DFT results

the BaIr2Sn2 (100) surface (#129) (film thickness 6.8 Å) was studied in optB88-vdW, where its work function equals 3.6 eV.
Within MACE-MPA-0 (machine-learned potential), neutral Vac_Cs in CsKCd2P2 (#164) (24-atom host supercell, chemical potentials taken from the elemental phases) is found to have a formation energy of 1.1 eV.
Within PBEsol, Sc_Hf in CaY2HfAs4 (#10) (on 1 of 4 sublattice sites) is found to have a substitution energy of -0.3 eV.
Within HSE06, the CsAlCl4 (100) surface (#62) (film thickness 17.5 Å) is found to have an electron affinity of 1.4 eV.
Within MACE-MPA-0 (machine-learned potential), ZrNb3C3 (#160) (remark: doubtful: the cell is unstable against strain in DFT) is found to have an elastic constant C44 of 13.48 GPa and a Poisson's ratio (Hill average) of 0.396.
the NbW2Mo (110) surface (#225) (film thickness 6.7 Å) was studied in r2SCAN+SOC (remark: doubtful: it includes the strain energy of another functional's geometry), where its surface energy equals 3.3 J/m².
Within HSE06, the MgCdS2 (100) surface (#115) (film thickness 18.3 Å) is found to have an ionization potential of 6.7 eV.
Within MS1, the orthorhombic CaZrO3 (001) surface (film thickness 11.1 Å) (remark: doubtful: it includes the strain energy of another functional's geometry) is found to have a surface energy of 1.1 J/m².
A nanosheet of CuBiSeTe (#166) (1-layer-thick film) was studied in LDA, where its electron affinity equals 4.8 eV.
Rh_Pt in A15 Nb3Pt (on 1 of 8 sublattice sites) was studied in HSE06, where its substitution energy equals 0.4 eV.
Within PBEsol, the NiCo2Ge2 (11-20) surface (#187) (film thickness 7.7 Å) (remark: not the ground state) is found to have a density of states within about 0.2 eV of the Fermi level of 0.940 states/eV per atom, a spin polarisation near the Fermi level of -37.40 % and a largest spin moment on one atom of 0.966 μB.
Mo substituting for V in Zr2V3Ir (R-3m) (1 in 12) was studied in r2SCAN, where its lattice constant a equals 5.184 Å, its lattice constant c equals 12.85 Å, its mean distance from the doped site to its 6 nearest neighbours equals 2.618 Å and its change in volume per atom equals 0.616 %.
the TaTi2O6 (11-20) surface (#162) (film thickness 9.9 Å) was studied in HSE12s (remark: doubtful: this k-mesh is coarse for a metal), where its ionization potential equals 5.5 eV.
Ca3TaN3 (#63) was studied in LDA, where its calculated widest gap near the Fermi level equals 0.735 eV and its calculated gap between filled and empty levels equals 0.735 eV.
Nb2PtPd9 (P4/mmm) was studied in rMS-RPBEl, where its density of states within about 0.4 eV of the Fermi level equals 0.479 states/eV per atom.
Within PBEsol, CdMo11Ir4 (Immm) (close pair) is found to have a density of states within about 0.4 eV of the Fermi level of 1.002 states/eV per atom.